| formula | symmetry | case | functional | remark | result |
|---|---|---|---|---|---|
| wurtzite GaN | P6₃mc, #186 | magnesium incorporated on the gallium sublattice complexed with a vacant gallium site (Mg(Ga)–Va(Ga)), total magnetic moment 3 μB for q = -1 and 2 μB for q = -2 | HISS | the spin is unsure; the pair isn't bound at some charges; such barriers missed their lab check, and real ones can be far lower | non-radiative electron-capture barrier by Marcus theory, starting from charge state -1 0.56 eV; activation barrier for capture of a hole at charge -2, Marcus model 0.70 eV |
| amorphous phase of HfAl₂O₅ | - | reaction Hf-O + NH3 → Hf-NH2 + H-O of one molecule with one Hf-O bond, attack at the Hf of one HfO6 unit, 1.96 Å bond picked for low final-state energy, leaving O shared by 2 Hf with a bridging angle of 139° | r2SCAN+rVV10 | barely checked against measurements; a learned potential made the glass; other bonds change too; probably about 0.2 eV too low, to judge by coupled cluster on molecules; the search is unsure in glasses with a metal; leaves out any barrier to the bond's final parting | E(TS) − E(free molecule) − E(empty glass) 1.86 eV |
| cubic Y₂O₃ | Ia3̄, #206 | iron incorporated on the yttrium sublattice (Fe(Y)), 6-fold O-coordinated Y site, mean distance 2.28 Å, total magnetic moment 4 μB for q = +1 and 5 μB for q = 0 | r2SCAN meta-GGA | such energies were too low in their lab check | vertical emission energy for radiative capture of an electron by the defect in charge state +1 2.54 eV |
| θ-Al2O3 | C2/m | vacancy of Al, on the Al site with 4 O neighbours at a mean 1.77 Å, net spin 2 μB at charge +1 and 3 μB at charge 0 | HSE06 hybrid DFT | the spin is unsure; one vibration describes it poorly; such values missed their lab check | electron–phonon coupling strength (Huang–Rhys factor) in charge state +1, from the geometry of charge state 0 9.6; effective mode energy in charge state +1, one-dimensional +1/0 configuration coordinate 157 meV; effective mode energy in charge state 0, one-dimensional +1/0 configuration coordinate 48 meV |
| reactant complex of the gas-phase oxidative addition Ru(Me-amd)2(CO) + N2H4 → Ru(Me-amd)2(NH2)2(CO) | - | singlet; Me-amd: N,N'-dimethylacetamidinate | r2SCAN-D4//ωB97X-D3(BJ) | not checked against measurements | relative enthalpy at 298 K (vs. separated reactants) -116.4 kJ/mol |
| Sn at the Σ5 (001) twist grain boundary in fcc Ir | - | substituting for Ir, 2.71 solute atoms per nm² | PBEsol + Landauer transport | the same calculation in r2SCAN missed its lab check on pure metals' clean boundaries; may not be converged | additional specific resistance due to the solute 0.294 fΩ m²; RA product 0.894 fΩ m²; ⟨R⟩, average electron reflection probability 64.6 %; specific Landauer conductance (per unit area) 0.7222 ×10¹⁵ S/m² |
| OH-covered monoclinic HfO₂(1̄11) (2.3 terminal OH nm⁻², 2.3 bridging OH nm⁻²) | - | band of the rock of CH2 bonded to Al and C (mixed with the Al-C stretch of CH2 bonded to Al and C; the lower in wavenumber of 2 such; one mode per cell) at the reacting site after the step O-H* + AlEt3 → O-AlEt2* + C2H6, 1.3 nm² surface cell | DFT (PBEsol) | not checked against measurements; the product may have lower forms | infrared intensity per cell for polarization perpendicular to the surface 1.3 km/mol |
| Pd | Fm-3m | Ge on Pd's site at the 1/2⟨110⟩ edge dislocation, Burgers vector 1/2⟨110⟩, line along ⟨112⟩, glide plane (111), one defect per 9.5 Å of line | DFT (PBEsol) | - | Ge nearest-neighbour distance at the dislocation core 2.51 Å; net charge of Ge at the dislocation core from Löwdin population analysis -0.32 e; lowest-energy site to core center distance 3.8 Å; Voronoi excess volume of its most favourable core site before segregation -2.2 % |
| amorphous mixed oxide of indium, gallium and zinc in the atomic proportions 5:1:3 | - | O atom (bonded to 4 In; 2.43 Å from the defect) at an O vacancy holding one H (charge -1; as H on metal; the missing O was bonded to 4 In; nearest metals In at 1.8 Å, In at 1.9 Å, In at 2.1 Å, In at 2.8 Å and Ga at 3.7 Å) | r2SCAN meta-GGA | such values missed their lab check; a learned potential made the glass; it may ionize in a larger cell; metals trap two of the electrons, and in HSE06 such forms are almost never as stable as charge +1 | ¹⁷O C_Q 2.55 MHz; quadrupolar asymmetry parameter ηQ 0.81 |
| α-cristobalite SiO2(101) with 4.9 single silanols per nm² | - | band of the torsion of OH bonded to Si (mixed with the C-C stretch of CH3 bonded to C; N-Si stretch of SiH2 bonded to N and O; the higher in wavenumber of 2 such; one mode per cell) at the reacting site after the step O-SiMe3* + SiH2(NEt2)2 → O-SiH2(NEt2)* + SiMe3(NEt2) (earlier: SiMe3(NMe2) binds at O-H and loses NMe2 as HNMe2), 1.6 nm² cell | r2SCAN+rVV10 | the product may have lower forms | share of the assigned vibration in the band 20 % |
| crystalline Cr(acac)3 | - | molecular crystal, space group P21/c, Z = 4 in the primitive cell | PBE0-D4//rev-vdW-DF2 | the same calculation in rev-vdW-DF2 missed its lab check on differences between like compounds; melting and decomposition are ignored; this method overstates metal-organics' vapor pressures, on average over tenfold | decadic logarithm of the saturation pressure p_sat in Pa at 100 °C 2.0; decadic logarithm of the saturation pressure p_sat in Pa at 150 °C 4.0; decadic logarithm of the saturation pressure p_sat in Pa at 200 °C 5.6 |
| diamond (C) | - | oxygen-vacancy complex (O(C)–Va(C)), total magnetic moment 2 μB for q = 0 and 3 μB for q = -1 | HSE06 hybrid DFT | the spin is unsure; such values missed their lab check | Franck–Condon relaxation energy in charge state 0 after a vertical transition from charge state -1 0.97 eV; electron–phonon coupling strength (Huang–Rhys factor) in charge state 0, from the geometry of charge state -1 12; effective mode energy in charge state 0, one-dimensional 0/-1 configuration coordinate 83 meV; Franck–Condon relaxation energy in charge state -1 after a vertical transition from charge state 0 1.41 eV; electron–phonon coupling strength (Huang–Rhys factor) in charge state -1, from the geometry of charge state 0 18; effective mode energy in charge state -1, one-dimensional 0/-1 configuration coordinate 78 meV |
| O_i near the a-Al₂O₃/a-InGaZn₄O₇ interface | - | 4.3 Å into the amorphous InGaZn4O7 from interface 1, bonded to 1 Ga + 1 In + 2 Zn at charge 0, bonded to 2 Al + 1 In + 1 Zn at charge -2, Fermi level at the VBM of amorphous InGaZn4O7, against O2 molecules | HISS | one site in one model; includes a wider rearrangement of the stack; not converged with the cell's size; its depth differs with its charge; not checked against measurements | E^f (q = -2) 5.05 eV |
| amorphous indium zinc oxide with an atomic In:Zn ratio of 1:5 | - | O atom (neighbours Zn at 1.89 Å (which has 3 O), Zn at 1.95 Å (4 O), Zn at 1.98 Å (4 O), Zn at 2.03 Å (4 O); 3.03 Å from the defect) at an O vacancy with one H 2.6 Å away (charge +1; as H on metal; the missing O was bonded to 1 In and 3 Zn; the metals nearest to the vacant site are Zn at 2.4 Å, Zn at 2.6 Å, Zn at 2.7 Å, In at 2.9 Å and Zn at 3.1 Å) | HSE06 on r2SCAN geometries | such values missed their lab check; a learned potential made the glass; includes a lasting rearrangement of the glass | ¹⁷O C_Q 3.50 MHz; quadrupolar asymmetry parameter ηQ 0.63 |
| diamond-cubic Ge | Fd3̄m, #227 | substitutional molybdenum atom (Mo(Ge)), lowest-energy configuration for each charge state | HSE06 hybrid DFT | the spin is unsure; a charge isn't stable at this strain | change in defect formation energy at +1.5% volumetric strain under hydrostatic deformation, charge state -1, Fermi level at the VBM -27 meV; formation energy shift for q = -1 at EF = EV under +2% in-plane biaxial strain on (001), energetically preferred orientation -263 meV; change in defect formation energy at -1% strain under uniaxial stress along [110] for charge state -1, most favorable orientation, Fermi level at the VBM -67 meV; change in defect formation energy at +1% strain under uniaxial stress along [110] for charge state -1, most favorable orientation, Fermi level at the VBM -62 meV |
| decomposition of surface-bound CH₃OH to surface-bound CH₂OH and H on Mo(110) with 4.5 coadsorbed N(CH₃)₂ per nm² | - | supercell area of 1.12 nm² | RPBE//rev-vdW-DF2 | the layer rearranges into a higher form than its reference, and a lower one may exist; it binds differently on the clean surface | change in apparent activation energy relative to the clean surface, both measured from the gas phase 0.65 eV |